GLLB-SC predicts that TiSiC2 (R3m) (+0.8% [11-20] uniaxial strain) (remark: doubtful) has a hole mass (harmonic mean over directions) of 1.444 m_e.
PBE predicts that lonsdaleite (C) (P6_3/mmc) (+1.6% (0001) biaxial strain, out-of-plane dimension fixed) has a hole mass (harmonic mean over directions) of 0.458 m_e, an energy relative to the unstrained cell of 11.00 meV/atom and a mean in-plane stress, positive in tension of 19.02 GPa. Measurements on unstrained C (diamond, Fd-3m) find a hole mass of 0.75 m_e (298 K).